First-principles data

Q: What does rVV10 give for C6H2B2Cl2O4 (P-1, no. 2)?
A: The formation energy per atom is -0.87 eV atom⁻¹.

Task: estimate the WC result for YRhZn4 (F-43m, no. 216).
Answer: conduction-band effective mass 0.83 m0